Simulation summary

(41-52) twin boundary in MoP of WC structure type by DFT-r2SCAN (remark: not checked against measurements) => grain-boundary energy, γ_GB 1.898 J/m2, excess volume normalized by grain boundary area 0.34 angstrom
(331) twin boundary in C54-structured TiSi2, a, b, c in order of increasing length by RPBE (remark: not checked against measurements) => grain-boundary energy, γ_GB 0.897 J/m2
Σ5 (430)/(100)[001] asymmetric tilt grain boundary in diamond-cubic Ge by DFT-r2SCAN (remark: not checked against measurements) => grain-boundary energy, γ_GB 0.351 J/m2, excess volume normalized by grain boundary area 0.10 angstrom
the Σ25 (430)[001] symmetric tilt grain boundary in bcc Nb by DFT-PBEsol (remark: the same calculation in r2SCAN missed its lab check; may depend on the cell's size) => grain-boundary energy, γ_GB 0.775 J/m2
the Σ27 (115)[1-10] symmetric tilt grain boundary in fcc Cu by DFT-r2SCAN (remark: this method missed its lab check; may depend on the cell's size) => grain-boundary energy γ_GB 0.767 J/m2, area-normalised excess volume 0.10 angstrom
(11-21) symmetric tilt boundary about the [1-100] axis in hexagonal close-packed Hf by DFT-PBEsol (remark: the same calculation in r2SCAN missed its lab check) => grain-boundary energy, γ_GB 0.362 J/m2
Σ13 (431)/[-111] symmetric tilt boundary in a bcc iron bicrystal by RPBE (remark: the same calculation in r2SCAN missed its lab check; the boundary has opposed moments) => grain-boundary energy, γ_GB 1.410 J/m2
Σ83 (735)[11-2] symmetric tilt grain boundary in CsCl-type RhAl by DFT-PBEsol (remark: not checked against measurements) => grain-boundary energy, γ_GB 1.556 J/m2
Σ13 (001) twist grain boundary in fcc Ir by RPBE (remark: the same calculation in r2SCAN missed its lab check) => grain-boundary energy, γ_GB 1.276 J/m2
(33-65) symmetric tilt boundary about the [1-100] axis in hexagonal close-packed Ru by DFT-PBEsol (remark: the same calculation in r2SCAN missed its lab check) => grain-boundary energy, γ_GB 2.010 J/m2
Σ19 (32-50) twin boundary in WC-type WC by DFT-r2SCAN (remark: not checked against measurements) => grain-boundary energy γ_GB 3.683 J/m2, area-normalised excess volume 0.15 angstrom
(211) twin boundary of monoclinic HfO2 by DFT-r2SCAN (remark: not checked against measurements; may depend on the cell's size) => grain-boundary energy, γ_GB 1.622 J/m2, excess volume normalized by grain boundary area 0.12 angstrom